First-principles data

amorphous Ga-Zn-O with Ga:Zn = 1:1, O atom (bonded to 2 Ga and 1 Zn; 2.78 Å from the defect) at an O vacancy (charge +2; the missing O was bonded to 2 Ga and 1 Zn; nearest metals Zn at 1.6 Å, Ga at 2.2 Å, Ga at 2.6 Å, Zn at 3.2 Å and Ga at 3.3 Å)
functional: r²SCAN
remark: not checked against measurements; a learned potential made the glass; includes a lasting rearrangement of the glass; without the cell's charged background, about 0.2 eV higher per unit of positive charge; with the core hole its sign may differ
initial-state chemical shift of the O 1s binding energy from its mean in the defect-free film: -0.16 eV
initial-state chemical shift of the O 1s XPS binding energy from the same atom's defect-free value: 0.08 eV

amorphous In-Zn-O with In:Zn = 2:1, O atom (bonded to 2 In and 2 Zn; to 2 In and 1 Zn without the defect; 3.05 Å from the defect) at an O vacancy holding one H (charge -1; as H on metal; the missing O was bonded to 3 In and 1 Zn; nearest metals In at 1.9 Å, In at 2.1 Å, In at 2.6 Å, Zn at 2.7 Å and In at 2.9 Å)
functional: r²SCAN
remark: not checked against measurements; a learned potential made the glass; it may ionize in a larger cell; metals trap two of the electrons, and in HSE06 such forms are almost never as stable as charge +1; without the cell's charged background, about 0.2 eV higher per unit of positive charge; with the core hole its sign may differ
initial-state chemical shift of the O 1s binding energy from its mean in the defect-free film: 0.41 eV
initial-state chemical shift of the O 1s XPS binding energy from the same atom's defect-free value: 0.35 eV